{"compound": "MnIr8", "space_group": "I4/mmm", "method": "phonons alone in PBEsol, with the spins held in order, at 300 K", "electron MFP for e-ph scattering ℓe-ph(300 K) [nm]": 6.5, "phonon contribution to the electrical resistivity at 300 K [μΩ·cm]": 11.67}
{"compound": "Fe5Co4Al", "space_group": "R3m", "method": "phonons alone in PBEsol, with the spins held in order, at 300 K", "electron MFP for e-ph scattering ℓe-ph(300 K) [nm]": 32.5, "phonon contribution to the electrical resistivity at 300 K [μΩ·cm]": 5.59}
{"compound": "Co₂Fe₃", "space_group": "R3̄m", "method": "phonons alone in PBEsol, with the spins held in order, at 300 K", "electron MFP for e-ph scattering ℓe-ph(300 K) [nm]": 59.3, "phonon contribution to the electrical resistivity at 300 K [μΩ·cm]": 2.47}
{"compound": "Mn2Fe3Ga3", "space_group": "Pmmm", "method": "phonons alone in PBEsol, with the spins held in order, at 300 K", "electron MFP for e-ph scattering ℓe-ph(300 K) [nm]": 10.4, "phonon contribution to the electrical resistivity at 300 K [μΩ·cm]": 33.55}
{"compound": "CaCo2As2", "space_group": "I4/mmm", "method": "phonons alone in PBEsol, with the spins held in order, at 300 K", "electron MFP for e-ph scattering ℓe-ph(300 K) [nm]": 6.5, "phonon contribution to the electrical resistivity at 300 K [μΩ·cm]": 24.42}
{"compound": "Ni₇Fe₃Gd₂", "space_group": "P2/m", "method": "phonons alone in PBEsol, with the spins held in order, at 300 K", "electron MFP for e-ph scattering ℓe-ph(300 K) [nm]": 13.5, "phonon contribution to the electrical resistivity at 300 K [μΩ·cm]": 18.19}
{"compound": "Fe13Ga3", "space_group": "Amm2", "method": "phonons alone in PBEsol, with the spins held in order, at 300 K", "electron MFP for e-ph scattering ℓe-ph(300 K) [nm]": 8.3, "phonon contribution to the electrical resistivity at 300 K [μΩ·cm]": 27.44}
{"compound": "Ni₅Fe₇", "space_group": "Cmmm", "method": "phonons alone in PBEsol, with the spins held in order, at 300 K", "electron MFP for e-ph scattering ℓe-ph(300 K) [nm]": 45.8, "phonon contribution to the electrical resistivity at 300 K [μΩ·cm]": 4.16}